First-principles data

Li2PtAl (F-43m), (110) surface, 10.6 Å film | r²SCAN | work function φ: 3.79 eV
Y2TeS (R3m), (11-20) surface, 7.9 Å film | HSE06 | work function φ: 3.20 eV